Simulation summary

When electrons in SrBi2Ta2O9 [Cmc21] is calculated with r²SCAN with spin–orbit coupling, the 900 K Seebeck coefficient when doped to 1e+18 carriers per cubic centimeter is -689 uV/K, the 900 K Seebeck coefficient when doped to 1e+19 carriers per cubic centimeter is -491 uV/K, the 900 K Seebeck coefficient when doped to 1e+20 carriers per cubic centimeter is -296 uV/K and the 900 K Seebeck coefficient when doped to 1e+21 carriers per cubic centimeter is -124 uV/K.

We ran r²SCAN with spin–orbit coupling on hole carriers in W₂SeS₃ [P-6m2] (remark: The undoped crystal's own electrons and holes change the coefficient by 10 μV/K or more up to 10¹⁸ per cm³ at 900 K, and the second set's often at heavier doping and lower temperature too. Those values hang on the gap, and on giving electrons and holes the same relaxation time. r2SCAN usually makes a gap too narrow. HSE06 gives these bands a gap of 1.14 eV) and found that its 900 K Seebeck coefficient when doped to 1e+18 carriers per cubic centimeter is 240 uV/K, its 900 K Seebeck coefficient when doped to 1e+19 carriers per cubic centimeter is 376 uV/K, its 900 K Seebeck coefficient when doped to 1e+20 carriers per cubic centimeter is 204 uV/K and its 900 K Seebeck coefficient when doped to 1e+21 carriers per cubic centimeter is 89 uV/K.

When hole carriers in zirconium pyrophosphate (ZrP₂O₇) [Pnnm] is calculated with r²SCAN with spin–orbit coupling, the 900 K Seebeck coefficient when doped to 1e+18 carriers per cubic centimeter is 794 uV/K, the 900 K Seebeck coefficient when doped to 1e+19 carriers per cubic centimeter is 596 uV/K, the 900 K Seebeck coefficient when doped to 1e+20 carriers per cubic centimeter is 398 uV/K and the 900 K Seebeck coefficient when doped to 1e+21 carriers per cubic centimeter is 204 uV/K.

We ran r²SCAN with spin–orbit coupling on hole carriers in Zr₂Be₁₇ [R-3m] (remark: The undoped crystal's own electrons and holes change the coefficient by 10 μV/K or more up to 10²¹ per cm³ at 300 K, up to 10²¹ at 600 K and up to 10²¹ at 900 K, and the second set's often at heavier doping and lower temperature too. Those values hang on the overlap, and on giving electrons and holes the same relaxation time) and found that its 900 K Seebeck coefficient when doped to 1e+18 carriers per cubic centimeter is 5 uV/K, its 900 K Seebeck coefficient when doped to 1e+19 carriers per cubic centimeter is 5 uV/K, its 900 K Seebeck coefficient when doped to 1e+20 carriers per cubic centimeter is 5 uV/K and its 900 K Seebeck coefficient when doped to 1e+21 carriers per cubic centimeter is 6 uV/K.

When holes in C16H16CdO10S [C2] is calculated with HSE06 with spin–orbit coupling (remark: The holes are so heavy that they may hop rather than move in bands, which the calculation assumes), the 900 K Seebeck coefficient when doped to 1e+18 carriers per cubic centimeter is 734 uV/K, the 900 K Seebeck coefficient when doped to 1e+19 carriers per cubic centimeter is 535 uV/K, the 900 K Seebeck coefficient when doped to 1e+20 carriers per cubic centimeter is 335 uV/K and the 900 K Seebeck coefficient when doped to 1e+21 carriers per cubic centimeter is 120 uV/K.

We ran r²SCAN with spin–orbit coupling on electrons in SrTeO4 [Pbcn] and found that its 900 K Seebeck coefficient when doped to 1e+18 carriers per cubic centimeter is -565 uV/K, its 900 K Seebeck coefficient when doped to 1e+19 carriers per cubic centimeter is -368 uV/K, its 900 K Seebeck coefficient when doped to 1e+20 carriers per cubic centimeter is -182 uV/K and its 900 K Seebeck coefficient when doped to 1e+21 carriers per cubic centimeter is -53 uV/K.

When free carriers (electrons) in LaY₇O₁₂ [C2/c] is calculated with r²SCAN with spin–orbit coupling, the 900 K Seebeck coefficient when doped to 1e+18 carriers per cubic centimeter is -623 uV/K, the 900 K Seebeck coefficient when doped to 1e+19 carriers per cubic centimeter is -426 uV/K, the 900 K Seebeck coefficient when doped to 1e+20 carriers per cubic centimeter is -239 uV/K and the 900 K Seebeck coefficient when doped to 1e+21 carriers per cubic centimeter is -99 uV/K.

We ran r²SCAN with spin–orbit coupling on holes in Ba2SrO3 [P-3m1] and found that its 900 K Seebeck coefficient when doped to 1e+18 carriers per cubic centimeter is 880 uV/K, its 900 K Seebeck coefficient when doped to 1e+19 carriers per cubic centimeter is 682 uV/K, its 900 K Seebeck coefficient when doped to 1e+20 carriers per cubic centimeter is 484 uV/K and its 900 K Seebeck coefficient when doped to 1e+21 carriers per cubic centimeter is 289 uV/K.